Computed values

DFT (r2SCAN) run on Ca2MnN2 (C2/m) finished: mean electron mass = 0.72 m_e
r2SCAN+rVV10 run on CuCs2H3 (P63/mmc, No. 194) finished: mean electron mass = 1.10 m_e
DFT (r2SCAN) run on Nd3MnAlS7 (P63) finished: mean electron mass = 3.30 m_e
r2SCAN+rVV10 run on C12H8FN2O2V (P-1, No. 2) finished: mean electron mass = 7.90 m_e
r2SCAN+rVV10 run on BiRbS2 (R3m, No. 160) finished: mean electron mass = 0.27 m_e
r2SCAN+rVV10 run on HgRb2Po (Fm-3m, No. 225) finished: mean electron mass = 0.41 m_e
r2SCAN+rVV10 run on PdPb2Br6 (P21/c, No. 14) finished: mean electron mass = 2.40 m_e
DFT (r2SCAN) run on AuAgF5 (P-1, No. 2) finished: mean electron mass = 1.00 m_e